amorphous SiO2 surface with OH at an areal density of 4.1 nm⁻², C atom (in C7H9O2Si; bonded to 2 C and Si) of the adsorbed product of the step O-SiPh(OMe)2* + H2O → O-SiPh(OH)(OMe)* + MeOH (earlier: SiPh(OMe)3 binds at O-H and loses OMe as MeOH), θ = 0.69 nm⁻²
functional: r2SCAN+rVV10
remark: one small patch, and a learned potential made the glass; the surface is metastable, as it has a lower form; the product may have lower forms
C-C bond distance: 1.40 Å
bonded C–Si distance: 1.83 Å
vertical distance above the highest heavy atom of the adsorbate-free surface: 0.0 Å

4H-SiC (space group P63mc), P on C's site next to interstitial C, 4H polytype, charge +1, C1 symmetry
functional: RPBE at r2SCAN's lattice
C–C bond length at the defect: 1.485 Å